Simulation summary

interstitial oxygen near the interface between amorphous Al$_{2}$O$_{3}$ and bixbyite In$_{2}$O$_{3}$(001) (2.7 Å into the amorphous Al2O3 from interface 2, bonded to 1 Al + 1 In + 1 O at charge +2, bonded to 3 Al at charge -2) was studied in TASK (remark: one site in one model; a metastable level in HSE06; the defect moves or rebonds away from this site; not converged with the cell's size; its depth differs with its charge; the same calculation in HSE06 missed its lab check), where its -1/-2 transition level above the VBM of bixbyite In$_{2}$O$_{3}$ equals 1.90 eV.